Simulation summary

Task: estimate the ωB97M-V//ωB97X-D3(BJ) result for gaseous Mo(CO)2(NH3) (name: amminedicarbonylmolybdenum) (remark: not checked against measurements; unsure, as CCSD(T) disagrees; a ground state's spin is unsure).
Answer: first adiabatic ionization energy 6.05 eV

Task: estimate the B2GP-PLYP-D3(BJ)//ωB97X-D3(BJ) result for gaseous CoMe(CO)2 (name: dicarbonyl(methyl)cobalt) (remark: not checked against measurements; a ground state's spin is unsure; spin-contaminated).
Answer: first adiabatic ionization energy 7.68 eV

Task: estimate the CCSD(T)//ωB97X-D3(BJ) result for gaseous TeH(NEtMe) (name: (ethylmethylamido)hydridotellurium) (remark: not checked against measurements; the ion is at best metastable).
Answer: first adiabatic ionization energy 7.44 eV

Task: estimate the PBE0-D3(BJ)//ωB97X-D3(BJ) result for gaseous ZrCl2Br (name: bromodichlorozirconium) (remark: not checked against measurements).
Answer: first adiabatic ionization energy 7.75 eV and vertical first electron affinity 1.21 eV

Q: What does CCSD(T)//ωB97X-D3(BJ) give for gaseous Re(O)Me (name: methyloxorhenium) (remark: not checked against measurements; a ground state's spin is unsure)?
A: The first adiabatic ionization energy is 8.35 eV, the adiabatic electron affinity (EA_a) is 1.08 eV and the VDE (anion) is 1.22 eV.

Q: What does B2GP-PLYP-D3(BJ)//ωB97X-D3(BJ) give for gaseous SiI4 (name: silicon tetraiodide) (remark: not checked against measurements)?
A: The adiabatic ionization potential with rearrangement of the cation is 9.05 eV, the vertical first electron affinity is 0.88 eV, the adiabatic electron affinity (EA_a) is 1.72 eV and the VDE (anion) is 2.61 eV.

Q: What does B2GP-PLYP-D3(BJ)//ωB97X-D3(BJ) give for gaseous CCl2I (name: dichloroiodomethyl radical)?
A: The first adiabatic ionization energy is 7.74 eV.

Task: estimate the r²SCAN-D4//ωB97X-D3(BJ) result for gaseous Si2H5(NiPr2) (name: (diisopropylamino)disilane).
Answer: first adiabatic ionization energy 7.21 eV

Task: estimate the B2GP-PLYP-D3(BJ)//ωB97X-D3(BJ) result for gaseous Ni(CO)3(NH3) (name: amminetricarbonylnickel) (remark: not checked against measurements; the double hybrid and the other functionals disagree).
Answer: first adiabatic ionization energy 9.06 eV

Q: What does r²SCAN-D4//ωB97X-D3(BJ) give for gaseous Ni(allyl)2 (name: bis(allyl)nickel) (remark: not checked against measurements; the double hybrid and the other functionals disagree)?
A: The first adiabatic ionization energy is 7.29 eV.

Q: What does r²SCAN-D4//ωB97X-D3(BJ) give for gaseous Al(NMe2) (name: (dimethylamido)aluminium) (remark: not checked against measurements)?
A: The first adiabatic ionization energy is 7.70 eV.

Task: estimate the ωB97M-V//ωB97X-D3(BJ) result for gaseous Si(GeH3)(OMe)2 (name: (germyl)dimethoxosilicon) (remark: not checked against measurements).
Answer: first adiabatic ionization energy 5.85 eV

Task: estimate the ωB97M-V//ωB97X-D3(BJ) result for gaseous Sc(NH2) (name: amidoscandium) (remark: not checked against measurements; unsure, as CCSD(T) disagrees).
Answer: first adiabatic ionization energy 6.07 eV

Task: estimate the r²SCAN-D4//ωB97X-D3(BJ) result for gaseous SeMe(iPr) (name: isopropyl(methyl)selenium) (remark: not checked against measurements).
Answer: first adiabatic ionization energy 7.91 eV

Q: What does ωB97M-V//ωB97X-D3(BJ) give for gaseous CHF2Cl (name: chlorodifluoromethane) (remark: may be wrong, to judge by measurements)?
A: The first adiabatic ionization energy is 11.87 eV.

Q: What does ωB97M-V//ωB97X-D3(BJ) give for gaseous C4H3N2 (SMILES [c]1cnccn1) (remark: not checked against measurements)?
A: The first adiabatic ionization energy is 8.01 eV.